Simulation summary

[PBE+SOC] LiSbS2 (C2/c), -0.8% uniaxial strain along [010]: calculated E_gap = 0.00 eV
[GGA-PBE] Rh2O3 (R-3c), +3% biaxial strain in the (0001) plane, other dimensions held: calculated E_gap = 0.35 eV [expt.: unstrained Rh2O3 (corundum, R-3c): optical gap = 1.22 eV (298 K, indirect, reflectance)]
[GGA-PBE] AlTaO4 (R-3m), at the lattice parameters of VTaO4: calculated E_gap = 1.79 eV
[LDA] ordered Rb0.5Li0.5Te (P6_3/mmc), at a pressure of 1.5 GPa: calculated E_gap = 0.00 eV
[rev-vdW-DF2] WTaSe2Te2 (P-6m2), +0.8% strain applied along the [1-100] axis: calculated E_gap = 0.00 eV
[SCAN] TaWMo2 (P2/m), (001) in-plane biaxial strain of -1%: calculated E_gap = 0.00 eV
[GGA-PBEsol] YCl, 2D form, under an in-plane biaxial strain of +2.4%: calculated E_gap = 0.00 eV
[r²SCAN] GeSc2Te4 (I-4m2): calculated E_gap = 0.47 eV